Simulation summary

DFT (r2SCAN) predicts that Al2ZnSi2 (P-3m1) has a crystallographic density D_x of 3.26 g cm⁻³, a decomposition energy (negative if stable) of 199 meV/atom, an atomisation energy per atom of 3.40 eV/atom and a total density of states (TDOS) at E_F of 0.22 per eV per atom.